First-principles data

CCN adsorbed on Al-terminated θ-CuAl2(001) by RPBE//rev-vdW-DF2 (remark: the same calculation in rev-vdW-DF2 missed its lab check) -> ΔE_form with CH4, NH3 and H2 gases as the energy reference 3.76 eV
gaseous Ni(CO)3(PH3), name: tricarbonyl(phosphine)nickel by B2GP-PLYP-D3(BJ)//ωB97X-D3(BJ) (remark: not checked against measurements; spin-contaminated) -> EA_ad (anion is a loosely bound fragment complex) -0.42 eV, VDE (fragmented anion, loosely held together) 1.03 eV
monoclinic tantalum(V) chloride (C2/m) by r2SCAN+rVV10//rev-vdW-DF2 (remark: has imaginary modes; on a k-mesh that can miss the band edges) -> theoretical Eg 3.04 eV
bare Cu(111) surface, tricarbonyl(2,3-dimethylbutadiene)ruthenium adsorbed on a full inhibitor layer of butylphosphonic acid (bound by BuPO3H2 → PC4H10O3* + ½ H2; 5.4 per nm²), less one molecule per cell,, 1.48 nm² cell, gas at 10 Pa by transition-state theory on r2SCAN+rVV10 (remark: not checked against measurements; the reference layer relaxed to a lower form; with estimated vibrations) -> common logarithm of the fraction of sites occupied by the intact molecule at equilibrium at 250 °C, disregarding reactions -10.6
HfO2(-111) (monoclinic, hydroxylated, 2.3 terminal OH nm⁻² + 2.3 bridging OH nm⁻²), surface Hf atom (bonded to 7 O, and to Cl of the adsorbate; 1.8 Å below the adsorbate-free surface's top heavy atom) beside intact adsorbed ZrCl4, coverage 0.76 per nm² by HSE06 ΔSCF on r2SCAN+rVV10 geometries (remark: its lab check passed, but had no case like this; its calibration, in a metal, may not carry over; at best metastable, as a reacted form is lower; a bond of the surface opens; less sure for a transition metal in a compound) -> Hf 4f7/2 core ionization energy (relative to the vacuum level of the surface with no adsorbate, calibrated using one experimental peak) 21.45 eV
gas-phase reaction As(OH)3 → As(OH)2 + OH by ωB97M-V//PBE0-D3(BJ) (remark: not checked against measurements) -> bond dissociation energy at 298 K (as an enthalpy) 381.3 kJ mol⁻¹, Gibbs free energy of reaction at 298 K and 1 bar 333 kJ mol⁻¹, Gibbs free energy of reaction at 500 K and 1 bar 300 kJ mol⁻¹, Gibbs free energy of reaction at 700 K and 1 bar 268 kJ mol⁻¹
4H-carborundum, Fe_i, net spin 0 μB at charge +2 and 1 μB at charge +1, in a metastable form at charge +1 by HISS (remark: a lower electronic state was found; this method missed its lab check) -> E(+2/+1) - E_VBM 1.39 eV, E_CBM - E(+2/+1) 2.29 eV
gas-phase dissociative ionization e⁻ + SnCl(OMe) → SnCl + OCH3⁺ (rearranged) + 2 e⁻ by PBE0-D3(BJ)//ωB97X-D3(BJ) (remark: not checked against measurements) -> Eth (thermochemical, 0 K) 10.64 eV
a-InGaZnO4 at a low density of 4.75 g/cm³, O atom (bonded to 2 In and 2 Zn; 3.29 Å from the defect) at interstitial H (charge -1; as a hydroxyl; nearest metals Ga at 2.4 Å, Zn at 2.5 Å, In at 2.5 Å, Zn at 3.0 Å and In at 3.0 Å) by LAK on r2SCAN geometries (remark: such values missed their lab check; a learned potential made the glass; it may ionize in a larger cell; metals trap two of the electrons, and in HSE06 such forms are almost never as stable as charge +1) -> ¹⁷O C_Q 2.48 MHz
hexagonal ruthenium metal (P6_3/mmc), Ag solute atom at the (0001) surface, unreconstructed, with the B step (close-packed, with a triangular microfacet), on the vicinal (01-19) surface with terraces 10.5 Å wide on average, between A and B steps in turn, one Ag per 8.1 Å of step, relative to Ag in place of a top-layer Ru atom in the terrace's middle by RPBE on rescaled PBEsol geometries (remark: not checked against measurements; a single point with large forces left, so relaxing it would change the energy) -> site energy E_site of an impurity substituting for a host Ru atom in the step-edge row -0.31 eV, substitutional site energy at a surface-layer Ru position at the step bottom 1.18 eV, relative energy of the step-bound adatom configuration (additional Ru atom taken at the bulk energy per atom) -0.40 eV, relative energy of the adatom-on-terrace configuration (additional Ru atom taken at the bulk energy per atom) -0.11 eV
wz-AlN with a cation-site Sc concentration of 16.7%, (0001) film at 0% biaxial strain, one quasi-random Al40Sc8N48 cell by r2SCAN+rVV10 -> density 3.338 g/cm³, effective polar phonon frequency normal to the c axis 644 1/cm, effective polar optical phonon frequency parallel to the c axis 553 1/cm
bulk SiGe (F-43m) in which 3.12% of the silicon sites are occupied by phosphorus (impurity density 7.3×10²⁰ cm⁻³), ordered alloy, periodic array of neutral dopants, at the undoped r2SCAN lattice, no spin-orbit coupling by TASK on r2SCAN geometries (remark: not checked against measurements) -> rms electron–defect scattering matrix element of the dopant multiplied by supercell volume Ω, for q = 0.57 Å⁻¹ at 0.04 eV from the conduction band edge 18 eV Å³
dissociative ionization of gaseous SiCl(OH)3 by electron impact to give SiCl(OH)2 + OH⁺ + 2 e⁻ by CCSD(T)//ωB97X-D3(BJ) (remark: not checked against measurements) -> Eth (thermochemical, 0 K) 18.74 eV
Si(100)-(2×1), with one NH2 and one H on each dimer, and every NH2 on the same side of the row, O atom (in C5H8O2; bonded to C, and to Si of the surface; accepting an H bond from O) of reacted acetylacetone (enol) (inserted into a surface Si-Si bond), coverage 0.85 per nm² by r2SCAN ΔSCF on r2SCAN+rVV10 geometries (remark: not checked against measurements; other products may be lower) -> O 1s binding energy shift relative to O bonded to C in gas-phase acetylacetone -1.31 eV, initial-state part of the O 1s shift (relative to O bonded to C in gaseous Hacac) 0.55 eV, final-state (screening) part of the O 1s shift (relative to O bonded to C in gaseous Hacac) -1.86 eV
a-InGaZnO (In:Ga:Zn = 2:1:2), O atom (bonded to 3 In; 3.06 Å from the defect) at an O vacancy (charge 0; the missing O was bonded to 3 In and 1 Ga; nearest metals Ga at 1.6 Å, In at 1.9 Å, In at 2.4 Å, In at 2.4 Å and Ga at 3.5 Å) by LAK on r2SCAN geometries (remark: such values missed their lab check; a learned potential made the glass) -> ¹⁷O C_Q 5.05 MHz
exchange reaction HfI4(g) + AlCl3(g) → HfClI3(g) + AlCl2I(g) by ωB97X-D3(BJ) -> length of the first reactant's hafnium–iodine bond undergoing reaction 2.64 angstrom, first-reactant Mayer bond order for the Hf–I bond that undergoes reaction 1.26, Hirshfeld charge of Hf in the first reactant 0.39 e, Al–Cl bond length (reacting bond, second reactant) 2.07 angstrom, Al-Cl Mayer BO (reacting bond, reactant 2) 1.27, Hirshfeld partial charge on the Al atom of the second reactant 0.54 e
2H-tungsten(IV) selenide, Li_W by r2SCAN+rVV10 with HSE06 band edges (remark: a lower state may be missing; such peaks were too low in GaN) -> PL band maximum ħω_max for radiative capture of a VBM hole in charge state -2 0.90 eV
an adlayer of Me-amd on Ru/Si-terminated CsCl-type RuSi(110), 0.97 nm² cell, Me-amd: N,N'-dimethylacetamidinate by RPBE//rev-vdW-DF2 (remark: not checked against measurements; the surface itself rearranges; at best metastable in rev-vdW-DF2; a forced packing, past saturation) -> mean formation energy per adsorbate at 5.1 per nm², referenced to CH4(g), NH3(g) and H2(g) 7.99 eV
aqueous GeCl2(OH)-OGeH3 + HF + H3O⁺ reaction (Ge–O cleavage, GeO2 cluster model), 3 further explicit waters, etchant at 1 mol/L, its parts already together, associative path by PBE0-D3(BJ)/SMD//B3LYP-D4 (remark: this method missed its lab check) -> complexation free energy at 25 °C (reactant complex minus separated reactants) 24.4 kJ mol⁻¹, ΔG‡(TS1) vs. separated reactants (Ge–F formation + H transfer, 25 °C) 45.2 kJ mol⁻¹, free-energy difference at 25 °C (first intermediate, an adduct, minus separated reactants) 31.7 kJ mol⁻¹, Gibbs free energy of the second intermediate (adduct) relative to the separated reactants at 25 °C 21.3 kJ mol⁻¹, Gibbs energy ΔG of the post-reactive complex relative to the reactants at infinite separation (25 °C) 25.9 kJ mol⁻¹
gas-phase reaction SiCl3(NEt2) → SiCl3(NHEt) + C2H4 by CCSD(T)//PBE0-D3(BJ) (remark: not checked against measurements) -> ΔH^‡(298 K), single step 306.6 kJ mol⁻¹
gas-phase reaction CuCp(C2H4) → CuCp + C2H4 by a collision-limit estimate on ωB97M(2)//PBE0-D3(BJ) (remark: not checked against measurements) -> log10 k∞ (s⁻¹), upper bound, 200 °C -4.8, log10 k∞ (s⁻¹), upper bound, 300 °C -1.0, log10 k∞ (s⁻¹), upper bound, 400 °C 1.6
fragmentation of gaseous Rh(PF3)4 into Rh(PF3)3 and PF3⁻ upon electron capture by ωB97M-V//ωB97X-D3(BJ) (remark: not checked against measurements) -> Eth (thermochemical, 0 K) 1.58 eV
amorphous InGaZnO4 capped with amorphous Al2O3, Ga atom (bonded to 4 O at 1.88 to 2.13 Å and 1 N at 1.95 Å; bonded to the added N; 1.1 Å into the amorphous InGaZnO4 from the interface) at an O vacancy with added N (charge 0; spin moment 1 μB; 0.6 Å into the amorphous InGaZnO4 from the interface) in a stack by r2SCAN ΔSCF on HSE06 geometries (remark: atoms' shifts narrowly missed their lab check; one small model of the interface; the mean of any spin-split line) -> Ga 2p core-level shift relative to the same atom in the defect-free structure -0.29 eV
wurtzite AlN alloyed with Ca and Ta at 25% and 12.5% of the cation sites, respectively, stress-free, one quasi-random Al30Ca12Ta6N48 cell, uniform polarization reversal through the layered hexagonal structure by HSE06 on r2SCAN+rVV10 geometries -> theoretical Eg (at the transition state) 2.05 eV
reaction Ni(CH2CHCH2)(Cp)* → Ni(CH2CCH2)(Cp)* + H* on Ni-terminated δ-Ni2Si(100) (axes b < a < c) by RPBE//rev-vdW-DF2 (remark: the barrier may be too low, as DFT didn't follow the whole path; DFT didn't follow the whole path) -> Ea from the adsorbed reactant 1.68 eV, apparent activation barrier, referenced to the gas-phase reactant 0.39 eV
O vacancy with added NH near the a-Al2O3/a-InGaZn4O7 interface, 0.1 Å into the amorphous Al2O3 from interface 1 by HSE06 hybrid DFT (remark: one site in one model; the passivant doesn't stay bonded at the defect) -> net spin polarization N↑ − N↓ in charge state +1 1 Bohr magnetons, largest Hirshfeld atomic magnetic moment, on N, in charge state +1 0.69 Bohr magnetons
freestanding (100)-oriented Hf0.5Zr0.5O2 thin film 6 cation layers thick, cut from the ferroelectric orthorhombic Pca2_1 phase, polar axis c, Hf and Zr in alternate planes, with 1 HF taken up on each face per 26 Å² cell by r2SCAN+rVV10 (remark: not checked against measurements) -> mid-film polar off-centering as a proportion of bulk, measured along the bulk off-centering direction 94 %, magnitude of the in-plane cation–anion polar displacement at the film center 0.272 angstrom, polar displacement of cations relative to anions at the film center, toward the positive surface 0.006 angstrom
H loss from SiH3Cl* to give SiH2Cl* and H* on the Si-terminated (111) facet of C54-type TiSi2 already carrying 8.8 Si adatoms per nm², 1.36 nm² cell by r2SCAN+rVV10//rev-vdW-DF2 (remark: not checked against measurements) -> surface reaction energy ΔE, each adsorbate in its own cell -0.69 eV
the gas-phase reaction Ta(tBu)F4 → TaF4 + tBu by a collision-limit estimate on ωB97M-V//PBE0-D3(BJ) (remark: not checked against measurements) -> log10 k∞ (s⁻¹), upper bound, 200 °C -7.5, log10 k∞ (s⁻¹), upper bound, 300 °C -2.8, log10 k∞ (s⁻¹), upper bound, 400 °C 0.6
gas-phase ion-pair formation e⁻ + TeMe(SH) → Te(SH)⁻ + CH3⁺ + e⁻ by r2SCAN-D4//ωB97X-D3(BJ) (remark: not checked against measurements) -> Eth (thermochemical, 0 K) 10.19 eV
dissociative electron attachment to gas-phase Co(NH2) giving Co⁻ + NH2 by B2GP-PLYP-D3(BJ)//ωB97X-D3(BJ) (remark: not checked against measurements) -> Eth (thermochemical, 0 K) 1.44 eV
decomposition of adsorbed cyclo[CH(SiH3)CHCHCHCH] to adsorbed cyclo[CH(SiH2)CHCHCHCH] and adsorbed H on Si-terminated PtSi(011) (cell axes b < a < c) by r2SCAN+rVV10//rev-vdW-DF2 (remark: the same calculation in rev-vdW-DF2 missed its lab check; DFT didn't follow the whole path) -> Ea from the adsorbed reactant 0.50 eV, apparent activation barrier, referenced to the gas-phase reactant -1.88 eV